{"compound": "TaSbO5", "space_group": "I4mm, #107", "method": "DFT (PBE)", "remark": "without LO-TO splitting", "highest Γ-point phonon frequency [cm^-1]": 948}
{"compound": "L12 TiPt3", "space_group": "Pm-3m", "system": "+2.4% biaxial strain in the (001) plane", "method": "DFT (PBEsol)", "remark": "without LO-TO splitting", "highest Γ-point phonon frequency [cm^-1]": 174}
{"compound": "C", "system": "nanosheet", "method": "DFT (PBE)", "remark": "without LO-TO splitting", "highest Γ-point phonon frequency [cm^-1]": 1563}
{"compound": "hexagonal YSi2", "method": "DFT (PBE)", "remark": "without LO-TO splitting", "highest Γ-point phonon frequency [cm^-1]": 396}
{"compound": "ordered KCl0.5Br0.5", "space_group": "R-3m, #166", "system": "-2% (0001) biaxial strain", "method": "DFT (PBEsol)", "remark": "without LO-TO splitting", "highest Γ-point phonon frequency [cm^-1]": 150}
{"compound": "cobalt zirconium silicide (Co2ZrSi6)", "space_group": "I4/mmm, #139", "method": "SevenNet-0 (machine-learned potential)", "remark": "without LO-TO splitting", "highest Γ-point phonon frequency [cm^-1]": 381}
{"compound": "calcium copper hydride (CaCuH3)", "space_group": "Pm-3m, #221", "method": "SevenNet-l3i5 (machine-learned potential)", "remark": "without LO-TO splitting", "highest Γ-point phonon frequency [cm^-1]": 960}
{"compound": "ordered Sn0.25Ge0.75", "space_group": "P3m1, #156", "method": "GFN1-xTB (tight binding)", "remark": "without LO-TO splitting", "highest Γ-point phonon frequency [cm^-1]": 240}